HSE06 hybrid DFT predicts that a (010) slab of AuSeO<sub>3</sub> in P-1 (top layer Se, then O, from the bulk band edges) has an ionization potential of 6.68 eV.
HSE06 hybrid DFT predicts that the (121) surface of YScS3 in Pnma (ending in S over 2 S, from the bulk band edges) has an ionization potential of 6.52 eV.
HSE06 hybrid DFT predicts that a (001) slab of KGdPdO<sub>3</sub> in C2/m (top layer K, then O, from the bulk band edges) has an ionization potential of 3.11 eV.
r²SCAN+U predicts that a (-112) slab of triclinic BiNiO<sub>3</sub> (top layer a half-occupied layer of O, then a half-occupied layer of O, 2 O and O, from the bulk band edges) has an ionization potential of 5.88 eV.
HSE06 hybrid DFT gives a (001) slab of MgScRhO<sub>4</sub> in Imma (top layer a half-occupied layer of Mg, then Sc<sub>2</sub>O<sub>4</sub>, from the bulk band edges) an ionization potential of 4.94 eV.
HSE06 hybrid DFT predicts that a (100) slab of Ba<sub>4</sub>Hf<sub>3</sub>TiO<sub>12</sub> in Amm2 (top layer TiO<sub>2</sub>, then BaO, from the bulk band edges) has an ionization potential of 7.10 eV.
HSE06 hybrid DFT predicts that the (11-20) surface of Li8SiO6 in P63cm (ending in O over 3 Li (out of Li3O) and Li2O2, from the bulk band edges) has an ionization potential of 6.10 eV.
HSE06 hybrid DFT gives a (110) slab of B1 ScN (top layer ScN, then ScN, from the bulk band edges) an ionization potential of 3.89 eV.
r²SCAN+rVV10 predicts that a (110) slab of AgInTeS in I2<sub>1</sub>2<sub>1</sub>2<sub>1</sub> (top layer Te, then AgIn, from the bulk band edges) has an ionization potential of 5.56 eV.
HSE06 hybrid DFT predicts that a (110) slab of Cu<sub>6</sub>SnWSe<sub>8</sub> in F-43m (top layer a half-occupied layer of Cu<sub>4</sub>Se<sub>4</sub>, then Cu<sub>2</sub>SnWSe<sub>4</sub>, from the bulk band edges) has an ionization potential of 5.43 eV.
HSE06 hybrid DFT predicts that a (110) slab of ordered Hg<sub>0.75</sub>Zn<sub>0.25</sub>S in P-43m (top layer S, then 2 Hg, from the bulk band edges) has an ionization potential of 6.35 eV.
HSE06 hybrid DFT predicts that a (10-17) slab of ordered Sr<sub>0.5</sub>Ca<sub>0.5</sub>Se in R-3m (top layer a half-occupied layer of Ca, then Se, from the bulk band edges) has an ionization potential of 4.91 eV.
r²SCAN+rVV10 gives the (010) surface of MgZn2Te3 in Cc (ending in MgZnTe2 over MgZnTe2, from the bulk band edges) an ionization potential of 5.59 eV.
HSE06 hybrid DFT predicts that a (110) slab of chalcopyrite BeSnAs<sub>2</sub> (top layer As, then BeSn, from the bulk band edges) has an ionization potential of 5.26 eV.
r2SCAN meta-GGA predicts that a (100) slab of R-Nb<sub>2</sub>O<sub>5</sub> (top layer O, then NbO, from the bulk band edges) has an ionization potential of 7.21 eV. As measured, Nb2O5 (phase not stated) has an ionisation energy of 7.79 eV.
r²SCAN+rVV10 predicts that a (001) slab of Sr<sub>3</sub>Se<sub>2</sub>S in Immm (top layer Se, then Sr, from the bulk band edges) has an ionization potential of 5.08 eV.